Calculated properties

At the PBEsol level, MoMnGe (P6̄2m, #189) shows an average volume per atom of 13.5 Å3/atom.